First-principles data

formula	symmetry	case	theory	remark	result
monoclinic hafnium(IV) oxide	-	pair made of F substituting for O and Nb substituting for Hf, charge -1, spin 1/2, on the O site with 3 Hf at a mean 2.08 Å, about C1 symmetry, nucleus: Hf with 6 O at 2.04 to 2.20 Å and 1 F at 2.22 Å, 3.58 Å from the atom with the most spin	HSE06	this charge is never the stable one	N↑ − N↓ in the atom's Voronoi cell 0.001 electrons; d-orbital spin population in the atom's PAW sphere 0.001 electrons
low quartz (silicon(IV) oxide)	-	pair made of P substituting for Si and a missing Si atom, spin magnetic moments of 1 and 0 μB in charge states -2 and -3, respectively, metastable in charge state -2	DD-r²SCAN	one charge is never the lowest (negative U); an unsure charge correction; such values missed their lab check	E_rel (q = -2, from the q = -3 geometry) 1.45 eV; SHR in charge state -2, from the geometry of charge state -3 48; energy of the effective phonon mode at charge -2, 1D configuration coordinate for the -2/-3 transition 25 meV; E_rel (q = -3, from the q = -2 geometry) 1.47 eV; SHR in charge state -3, from the geometry of charge state -2 46; energy of the effective phonon mode at charge -3, 1D configuration coordinate for the -2/-3 transition 26 meV
non-crystalline In-Zn oxide of metal composition In:Zn = 1:2	-	O atom (neighbours Zn at 1.99 Å (which has 4 O), Zn at 2.01 Å (4 O), Zn at 2.05 Å (4 O), In at 2.17 Å (5 O); 2.59 Å from the defect) at an O vacancy (charge +2; the missing O was bonded to 1 In and 3 Zn; nearest metals Zn at 1.9 Å, Zn at 2.3 Å, In at 2.3 Å, Zn at 2.6 Å and Zn at 2.9 Å), broadened by 1 eV, energy scale aligned to the experimental peak of ZnO	r²SCAN with half a core hole	not checked against measurements; a learned potential made the glass	oxygen K-edge photoabsorption cross section at peak 1 of 2 1.36 Mb; σ_abs at O K-edge peak 2 of 2 0.47 Mb
gaseous Si(NsBu2)	-	name: (di-sec-butylamido)silicon	G0W0@ωB97X-D3(BJ)//ωB97X-D3(BJ)	not checked against measurements	BE of occupied level 19 (levels counted from the highest, degeneracies grouped) 21.0 eV; BE of occupied level 20 (levels counted from the highest, degeneracies grouped) 22.9 eV; BE of occupied level 21 (levels counted from the highest, degeneracies grouped) 23.6 eV; BE of occupied level 22 (levels counted from the highest, degeneracies grouped) 24.2 eV; BE of occupied level 23 (levels counted from the highest, degeneracies grouped) 25.4 eV; BE of occupied level 24 (levels counted from the highest, degeneracies grouped) 27.9 eV
interstitial H in amorphous In-Sn oxide (In:Sn = 9:1)	-	153-atom sample no. 1	HISS	a learned potential made the glass; the activation energy is too high, to judge by measurements on In-Ga-Zn oxides	percolation barrier for migration, referenced to the deepest site, charge +1 1.61 eV
HfZrO4	Pc	N on O's site next to Si on Hf's site, polar orthorhombic phase, Hf and Zr in alternate (001) planes, charge +2, spin 1/2, on the O site with 2 Hf and 2 Zr at a mean 2.19 Å, about C1 symmetry, nucleus: O with 1 Hf at 2.05 Å and 2 Zr at 2.05 to 2.13 Å, 2.87 Å from the atom with the most spin	r²SCAN on HSE06 geometries	-	¹⁷O CQ 1.22 MHz; N↑ − N↓ in the atom's Voronoi cell 0.007 electrons
a free-standing (-111) film of 6 cation layers cut from monoclinic (P21/c) ZrO2	-	with 2 H2O taken up on each face, doped with 1 Sr for Zr and 1 O vacancy per 44 Å² cell, dopants in the outermost cation layer	r²SCAN+rVV10	not checked against measurements; includes a lasting rearrangement of the host	avg. effective CN of Sr 6.7; ⟨d_bond⟩ of Sr 2.508 Å; average Bader charge of Sr 1.65 e; shortest Sr–V_O distance 3.84 Å; average change in bond vectors far from the dopants 0.01 Å
amorphous InGaZnO4 generated with a cooling rate of 270 K/ps	-	H that isn't a hydroxyl's at an O vacancy holding one H (charge 0; with one electron trapped on metals)	r²SCAN	not checked against measurements; a learned potential made the glass; such forms are almost never the stable ones; some sites may ionize in a larger cell; some sites aren't minima in HSE06; some sites have a separate and much higher structure than the next lower charge's	site-averaged isotropic hyperfine constant of ¹H (21 sites) 49 MHz; lowest ¹H Fermi contact hyperfine coupling among 21 sites 3.0 MHz; highest isotropic hyperfine constant a_iso of ¹H across 21 sites 218 MHz; standard deviation (1σ) of the ¹H isotropic hyperfine coupling constant over 21 sites 62 MHz; ¹H isotropic hfc, mean over 3 sites where it bonds to 1 In and 1 Ga 88 MHz; ¹H isotropic hfc, mean over 5 sites where it bonds to 1 In and 1 Zn 32 MHz